| Compound | Space group | Case | Theory | Remark | Result |
|---|---|---|---|---|---|
| copper | Fm-3m | compression ∥ [100], all other σij = 0 | r²SCAN | - | dilatation ΔV/V0 at an applied compressive strain of 0.8% -0.1 %; dilatation ΔV/V0 at an applied compressive strain of 2% -0.3 %; dilatation ΔV/V0 at an applied compressive strain of 4% -0.4 %; dilatation ΔV/V0 at an applied compressive strain of 6% -0.5 %; dilatation ΔV/V0 at an applied compressive strain of 7% -0.5 %; dilatation ΔV/V0 at an applied compressive strain of 7.5% -0.5 % |
| reaction Rh(hfac)* + H* → Rh* + Hhfac* on Rh(211) | - | Hhfac: hexafluoroacetylacetone (enol), hfac: hexafluoroacetylacetonate | rev-vdW-DF2 | this method missed its lab check; the saddle is only one stage's, and another may be higher; DFT didn't follow the whole path | activation barrier with respect to the separately adsorbed reactants 1.03 eV |
| reduced-density amorphous InGaZnO4 (ρ = 4.75 g cm⁻³) | - | O atom (bonded to 2 In and 1 Ga; 3.94 Å from the defect) at interstitial H (charge -1; as a hydroxyl; nearest metals Zn at 2.5 Å, In at 2.8 Å, Ga at 2.9 Å, In at 2.9 Å and Ga at 3.5 Å) | r²SCAN | such values missed their lab check; a learned potential made the glass; it may ionize in a larger cell; metals trap two of the electrons, and in HSE06 such forms are almost never as stable as charge +1; includes a lasting rearrangement of the glass | C_Q(¹⁷O) 6.21 MHz; EFG asymmetry parameter η 0.05 |
| niobium disilicide | P6_222 | free-standing 0.45 nm diameter [10-10] nanowire, wire stoichiometry Nb3Si6, 9 atoms in the 1D unit cell | RPBE on rescaled r2SCAN geometries | this method missed its lab check on elements' work functions; partly reconstructed from the ideal cut | work function 4.44 eV |
| P21/c monoclinic phase of Hf0.5Zr0.5O2 with Al dopants on 6.25% of cation sites and Ta co-dopants on 6.25% | - | zero pressure, one Hf14Zr14Al2Ta2O64 SQS | GGA-PBEsol | not checked against measurements | energy difference from the polar Pca2_1 phase, E − E(Pca2_1) -55.4 meV per formula unit |
| reaction AlH(hfac)* → Al(hfac)* + H* on Ru(0001) | - | hfac: hexafluoroacetylacetonate | rev-vdW-DF2 | this method missed its lab check | activation energy from the adsorbed reactant 0.05 eV |
| titanium monosilicide | Pnma | Ti-Si divacancy | GGA-PBEsol | the same calculation in r2SCAN missed its lab check on diffusion in compounds | Em (∥ a) 1.75 eV; Qa (E_f + Em), stoichiometric crystal at 300 °C 5.74 eV; migration energy along the b axis 1.24 eV; E_f + Em for diffusion along [010], stoichiometric crystal at 300 °C 5.23 eV; migration energy along the c axis 1.88 eV; c-axis diffusion activation energy Q, E_f + Em, stoichiometric composition at 300 °C 5.87 eV |
| NbPd2 | Immm | (101) top surface, current in that plane and perpendicular to [010], single crystal with fully diffuse surfaces | r2SCAN + a Boltzmann size-effect model | not checked against measurements; its bulk resistivity comes from a calculation that missed its lab check | square-wire resistivity at 295 K and 5 nm linewidth 53.8 μΩ cm; square-wire resistivity at 295 K and 10 nm linewidth 36.3 μΩ cm; square-wire resistivity at 295 K and 20 nm linewidth 27.5 μΩ cm |